- ordered AlSb0.5As0.5 (P-4m2, tetragonal), substitutional Rh on the Al site, alloy with an ordered atomic arrangement: DD-RSH-CAM shortest Rh–As separation, defect charge +1 2.40 Å, off-center displacement of Rh (charge state +1) 0.25 Å, shortest Rh–As separation, defect charge 0 2.40 Å, off-center displacement of Rh (charge state 0) 0.36 Å, shortest Rh–As separation, defect charge -1 2.46 Å, off-center displacement of Rh (charge state -1) 0.26 Å